DFT results

At the PBEsol on r2SCAN geometries level, Rh interstitial in a-GeSe (charge 0, mean over cells) (remark: not checked against measurements; a learned potential made the glass; charge or spin leaves the guest in some cells) shows a migration barrier over 10 Å from the lowest-energy site of 1.58 eV.
According to r²SCAN, Co interstitial in a-HfSiO4 (charge 0, mean over cells) (remark: not checked against measurements; a learned potential made the glass; charge or spin leaves the guest in some cells; an electronic state is unsure) has a migration barrier over 10 Å from the lowest-energy site of 1.22 eV.
According to PBEsol on r2SCAN geometries, Mo interstitial in a-TiSi2O6 (charge 0, mean over cells) (remark: not checked against measurements; a learned potential made the glass; charge or spin leaves the guest in some cells; an electronic state is unsure) has a migration barrier over 10 Å from the lowest-energy site of 2.87 eV.
At the PBEsol on r2SCAN geometries level, interstitial Ca in a-SiCN:H with 21 at.% H (charge 0, mean over cells) (remark: not checked against measurements; the glass is a bond-switching model; the guest binds to a flaw of the glass in some cells; may be too low, as a lower state was found) shows a migration barrier over 10 Å from the lowest-energy site of 2.78 eV.
At the r²SCAN level, an added lanthanum atom in amorphous SiOₓ at x = 1.75 (charge +1, mean over cells) (remark: not checked against measurements; the glass is a bond-switching model; a lower path may be missing) shows a migration barrier over 10 Å from the lowest-energy site of 2.91 eV.
At the r2SCAN+rVV10 on r2SCAN geometries level, Ni interstitial in a-LaAlO3 (charge +2, mean over cells) (remark: not checked against measurements; a learned potential made the glass; a lower path may be missing; an electronic state is unsure) shows a migration barrier over 10 Å from the lowest-energy site of 2.76 eV.
At the r2SCAN+rVV10 on r2SCAN geometries level, an extra Ni atom in amorphous GeS2 (charge 0, mean over cells) (remark: not checked against measurements; a learned potential made the glass; the guest binds to a flaw of the glass in some cells; charge or spin leaves the guest in some cells) shows a migration barrier over 10 Å from the lowest-energy site of 1.66 eV.
According to r2SCAN+rVV10 on r2SCAN geometries, an extra Co atom in methyl-doped organosilicate glass (SiCOH) at one CH3 to three Si (charge +1, mean over cells) (remark: not checked against measurements; the glass is a bond-switching model) has a migration barrier over 10 Å from the lowest-energy site of 0.75 eV.
At the HSE06 on r2SCAN geometries level, an extra W atom in fluorosilicate glass (SiOF) with 7% F (charge +1, mean over cells) (remark: not checked against measurements; the glass is a bond-switching model; a lower path may be missing) shows a migration barrier over 10 Å from the lowest-energy site of 2.08 eV.
At the HSE06 on r2SCAN geometries level, an added Ni atom in a-SiOCN (11% H) (charge 0, mean over cells) (remark: not checked against measurements; the glass is a bond-switching model; a lower path may be missing) shows a migration barrier over 10 Å from the lowest-energy site of 2.48 eV.
According to r2SCAN+rVV10 on r2SCAN geometries, an extra Ru atom in amorphous GeO2 (charge 0, mean over cells) (remark: not checked against measurements; a learned potential made the glass; an electronic state is unsure; a lower path may be missing) has a migration barrier over 10 Å from the lowest-energy site of 2.44 eV.
According to r²SCAN, Ni interstitial in a-ZrO2 (charge +2, mean over cells) (remark: not checked against measurements; a learned potential made the glass; a lower path may be missing; an electronic state is unsure) has a migration barrier over 10 Å from the lowest-energy site of 3.07 eV.